Calculated properties

## monoclinic hafnium oxide, complex of S on the O site and La on the Hf site (SO–LaHf), charge 0, spin 1/2, on the O site with 3 Hf at a mean 2.08 Å, about C1 symmetry, nucleus: S with 2 O at 2.32 to 2.55 Å, 3 Hf at 2.45 to 2.74 Å and 1 La at 2.94 Å, part of the defect and with the most spin
r²SCAN on HSE06 geometries results
remark: this charge is never the stable one
³³S NQCC: -28.5 MHz
spin density integrated over the atom's Voronoi cell: 0.532 electrons

## amorphous Ga2O3, O atom (bonded to 3 Ga; 3.44 Å from the defect) at interstitial H (charge -1; as H on metal; nearest metals Ga at 1.5 Å, Ga at 2.5 Å, Ga at 2.8 Å, Ga at 3.0 Å and Ga at 3.2 Å)
r2SCAN meta-GGA results
remark: such values missed their lab check; a learned potential made the glass; usually not the lowest form at this charge; includes a lasting rearrangement of the glass
¹⁷O quadrupole coupling C_Q (eQV_zz/h): 5.47 MHz
electric field gradient asymmetry parameter: 0.77

## amorphous ternary oxide containing indium and gallium in a mole ratio of 3 to 1, O atom (bonded to 2 In and 1 Ga; 2.54 Å from the defect) at interstitial H (charge +1; as a hydroxyl; nearest metals In at 2.6 Å, Ga at 2.6 Å, Ga at 2.7 Å, In at 2.9 Å and In at 2.9 Å)
r2SCAN meta-GGA results
remark: such values missed their lab check; a learned potential made the glass
¹⁷O quadrupole coupling C_Q (eQV_zz/h): 3.59 MHz
electric field gradient asymmetry parameter: 0.28

## dissociation step H2(a) → 2 H(a) over Mo(110) with an adlayer of 12.5 NH per nm², supercell area of 1.12 nm²
r²SCAN+rVV10//rev-vdW-DF2 results
remark: not checked against measurements
ΔE_rxn (species adsorbed separately): -0.84 eV

## reaction Rh(C2H4)2(acac)(g) + 7/2 N2H4(g) → Rh(s) + 7 HCN(g) + 2 CO(g) + 11 H2(g), acac: acetylacetonate
CCSD(T) with measured sublimation enthalpies results
ΔHr at 298 K: 6.28 eV

## gaseous NbF5(NMe3), name: pentafluoro(trimethylamine)niobium
ωB97M-V//ωB97X-D3(BJ) results
remark: not checked against measurements
vertical ionisation energy (VIE): 11.15 eV
IP_ad (cation is a complex of weakly interacting fragments): 8.75 eV
vertical electron affinity: 0.70 eV
electron affinity (adiabatic): 1.48 eV
vertical detachment energy (VDE) of the anion: 2.12 eV

## Ir(111), with a quarter layer of O in fcc hollows (2×2), band of the C-H stretch of CH bonded to two C and Ru (the higher in wavenumber of 2 such; 7 modes per cell) at the reacting site after the step Ru(EtCp)2 → C14H17Ru* + H* (Ru(EtCp)2 dissociates at a C-H bond of an ethyl's CH3), 1.0 nm² cell
r²SCAN+rVV10 results
remark: such values missed their lab check in r2SCAN+rVV10; the product may have lower forms
intensity-weighted mean harmonic frequency: 3223 cm-1
Morse estimate of the anharmonic vibrational wave number: 3097 cm-1
harmonic wavenumber with deuterium substituted for hydrogen: 2394 cm-1

## [Cr(C6H6O7)(H2O)4]⁺ = [Cr(C6H5O7)(H2O)3] + H2O + H⁺ (aqueous), ligand, in any protonation state: citrate
LC-ωPBE-D3(BJ)/SMD//B3LYP-D4 with no outer waters and a literature proton hydration energy results
remark: the same calculation in ωB97M-V/SMD missed its lab check; the method's mean absolute error on like measurements is 4.1 log units
acid dissociation constant (pKa) at 25 °C: -4.9

## AlN (aluminum nitride), complex of Zr on the Al site and Ge on the Al site (ZrAl–GeAl), charge -1, spin 1/2, about Cs symmetry, nucleus: Zr with 4 N at 2.01 to 2.28 Å and 1 Ge at 2.60 Å, part of the defect and with the most spin
PBEsol on HSE06 geometries results
remark: not checked against measurements
quadrupolar coupling constant of ⁹¹Zr: 39.4 MHz

## amorphous ternary oxide containing indium and gallium in a mole ratio of 1 to 1, In atom (with a share of the trapped electrons; neighbours O at 2.11, 2.15, 2.15, 2.26 and 2.47 Å; nearest metal Ga at 3.06 Å; 2.13 Å from the defect) at an O vacancy (charge 0; the missing O was bonded to 3 In and 1 Ga; nearest metals Ga at 1.6 Å, In at 2.1 Å, In at 2.3 Å, In at 2.6 Å and In at 3.2 Å)
r²SCAN ΔSCF results
remark: not checked against measurements; a learned potential made the glass
In 3d core-level shift (CLS) from the mean In binding energy in the pristine film: -0.32 eV

## tetragonal rutile tin dioxide, complex of H at an interstitial site and Zn on the Sn site (H_i–Zn_Sn), lowest-energy configuration for each charge state
r2SCAN meta-GGA results
remark: not checked against measurements
lowest principal value of the defect elastic dipole, q = -1, Fermi energy at the valence-band maximum (expansion positive): 0.2 eV
intermediate principal value of the elastic dipole tensor (positive = expansive) for charge state -1, Fermi level at the VBM: 3.4 eV
P_max(q = -1, EF = E_VBM), largest eigenvalue of the elastic dipole tensor (positive = expansion): 5.9 eV

## amorphous In-Ga-Zn oxide (In:Ga:Zn = 2:1:2), O atom (bonded to 3 In and 1 Zn; 3.87 Å from the defect) at an O vacancy holding one H (charge -1; as H on metal; the missing O was bonded to 3 In and 1 Zn; nearest metals In at 1.8 Å, In at 2.2 Å, Zn at 2.2 Å, In at 2.3 Å and Zn at 3.7 Å)
LAK on r²SCAN geometries results
remark: such values missed their lab check; a learned potential made the glass; it may ionize in a larger cell; metals trap two of the electrons, and in HSE06 such forms are almost never as stable as charge +1; the sign means little, as η is near 1
¹⁷O quadrupole coupling C_Q (eQV_zz/h): -1.92 MHz